[r2SCAN+U] RaFeF6 in C2/m: energy of formation = -3.0 eV/atom
[r2SCAN+rVV10] TaOF3 in I-4: energy of formation = -3.4 eV/atom
[r2SCAN+U] Na2SrV3O9 in P21/c: energy of formation = -2.6 eV/atom
[r2SCAN] Li2PtO2 in Immm: energy of formation = -1.5 eV/atom
[PBE] CsVS2 in I-42d: energy of formation = -1.0 eV/atom
[HSE06] Li2Hf3O7 in P-1: energy of formation = -3.2 eV/atom
[r2SCAN] Li2S in Pnma: energy of formation = -1.4 eV/atom; vs experiment: Li2S (Fm-3m): formation enthalpy -441.4 kJ/mol (298.15 K)
[r2SCANh] Zn2AlAsN4 in I-4: energy of formation = -0.5 eV/atom
[r2SCAN+rVV10] CsAgFe2Te4 in P2: energy of formation = -0.3 eV/atom
[r2SCAN] MgMnAlH6 in P4/nmm: energy of formation = -0.2 eV/atom
[PBE] Ba2PdWO6 in Fm-3m: energy of formation = -2.1 eV/atom
[r2SCAN] Ca5Pt3Au2 in Cmcm: energy of formation = -0.9 eV/atom
[r2SCAN+U] LiFeF4 in P3_121: energy of formation = -2.7 eV/atom
[PBE] YAl3Si in P3m1: energy of formation = -0.2 eV/atom
[r2SCAN+U] Cs3NiO2(O2) in P2_1/m: energy of formation = -1.2 eV/atom
[r2SCAN] Sr3Cd2Zn4Ga4Ge2 in I4/mmm: energy of formation = -0.4 eV/atom